When FeSn<sub>2</sub>C<sub>6</sub>N<sub>6</sub> [P-3, #147] is calculated with r2SCAN+rVV10, the average volume per atom is 15.3 Å^3/atom.

When InCuBaS<sub>3</sub> [Cmcm, #63] is calculated with r2SCAN+rVV10, the shear modulus μ is 28 GPa and the elastic modulus (E) is 73 GPa.

We ran r2SCAN+rVV10 on AgS [Cmcm] and found that its average volume per atom is 21.5 Å^3/atom.

When BaWS4 [I41/acd] is calculated with r2SCAN+rVV10, the ρ is 4.07 g/cm3, the formation energy ΔE<sub>cp</sub> relative to the most competing phases is 42 meV/atom and the E<sub>coh</sub> per atom is 5.09 eV/atom.

When Mg3RuI8 [P-3m1] is calculated with HSE06+D3, the net spin moment is 0.00 μ_B/atom.

When Pd<sub>9</sub>B [P-31m, #162] is calculated with DFT-r2SCAN, the E<sub>f</sub> is -0.13 eV/atom.

We ran DFT-r2SCAN on Cu<sub>5</sub>Pt<sub>27</sub> [Cmmm, #65] and found that its compression modulus is 258 GPa.

When Hg<sub>2</sub>NiO [R3m, #160] is calculated with DFT-r2SCAN (remark: the magnetic order is undecided), the net spin moment is 0.46 μ_B/atom.

We ran DFT-r2SCAN on Ir3Ge7-type Mo<sub>3</sub>Sb<sub>7</sub> and found that its average volume per atom is 22.3 Å^3/atom.

When a dilute Cu solute in Nb2MoCN2 [Amm2] is calculated with DFT-PBEsol, the enthalpy of solution of Cu is 2.32 eV, the enthalpy of dissolution per Cu atom at saturation is 2.32 eV, the misfit volume of Cu is -2.0 Å3 and the ΔH<sub>sol</sub>(saturation) − ΔH<sub>sol</sub>(elemental reference) is 0.00 eV.

When GdSBr [Pmmn, #59] is calculated with r2SCAN+rVV10, the net spin moment is 0.00 μ_B/atom.

We ran DFT-r2SCAN on the (111) surface of Mg4Rh7As6 [Im-3m] and found that its r2SCAN molecular adsorption energy of CH<sub>4</sub> is -0.11 eV.

When LuLaO<sub>3</sub> [Ibca, #73] is calculated with an estimate of Ce³⁺'s light (r2SCAN+U ΔSCF and a learned potential's force constants), the estimated Stokes shift of the Ce³⁺ emission is 0.50 eV and the estimated FWHM of each of the two Ce³⁺ emission bands at 300 K is 305 meV.

When the (111) face of NiThLaN [Cmcm, #63] (NM calculation) is calculated with DFT (LDA), the electron work function is 2.78 eV.

When Y<sub>2</sub>Ca<sub>4</sub>GeSe<sub>5</sub> [C2/m, #12] is calculated with DFT-r2SCAN, the shear modulus μ is 38 GPa and the elastic modulus (E) is 93 GPa.

When ZnSi<sub>3</sub>C<sub>2</sub>N<sub>2</sub> [P-4m2, #115] is calculated with DFT-r2SCAN, the ρ is 4.08 g/cm3, the formation energy ΔE<sub>cp</sub> relative to the most competing phases is 105 meV/atom and the E<sub>coh</sub> per atom is 5.60 eV/atom.

When Au<sub>3</sub>Zr<sub>6</sub>C<sub>4</sub> [P6<sub>3</sub>/mmc, #194] is calculated with DFT-r2SCAN (remark: the magnetic order is undecided), the net spin moment is 0.05 μ_B/atom.

When Al<sub>3</sub>Ge<sub>2</sub> [P4<sub>1</sub>32, #213] is calculated with DFT-r2SCAN, the ρ is 4.13 g/cm3, the formation energy ΔE<sub>cp</sub> relative to the most competing phases is 296 meV/atom, the E<sub>coh</sub> per atom is 3.41 eV/atom and the density of states at the Fermi level is 0.40 per eV per atom.

When Tl2Ce2O7 [Fd-3m] is calculated with DFT-r2SCAN, the compression modulus is 160 GPa.

We ran r2SCAN+rVV10 on CdBi<sub>9</sub>Ca<sub>4</sub>SbO<sub>30</sub> [P3, #143] and found that its compression modulus is 100 GPa.

We ran a learned potential, on slabs that it relaxed and DFT didn't on VNiNaO<sub>4</sub> [P4<sub>1</sub>22, #91] and found that its area-weighted surface energy of the Wulff shape (MLIP-relaxed slabs, no DFT relaxation) is 1.04 J/m2, its Wulff area fraction of the main facet family from slabs relaxed with a machine-learning potential but not with DFT is 25 %, its flatness of the Wulff construction from slabs optimized with a machine-learned interatomic potential and not with DFT is 1, its elongation of the equilibrium crystal shape from slabs relaxed with a machine-learned potential rather than DFT is 1.09 and its ECS sphericity from MLFF-relaxed slabs without DFT relaxation is 0.96.

When the (010) face of Pd<sub>3</sub>As<sub>2</sub> [Ibam, #72] is calculated with RPA, on RPBE's structures, the RPA adsorption energy of OH is 0.31 eV, the E<sub>ads</sub>(O) from the RPA is 1.36 eV and the ΔE_O* − ΔE_OH* at the RPA level is 1.05 eV.

We ran DFT-r2SCAN on the (100) face of Co<sub>2</sub>FeMn [Fm-3m, #225] and found that its specific surface energy is 2.60 J/m2.

We ran r2SCAN+U on Os<sub>2</sub>Ni<sub>37</sub>O<sub>40</sub> [P1, #1] and found that its average volume per atom is 9.3 Å^3/atom.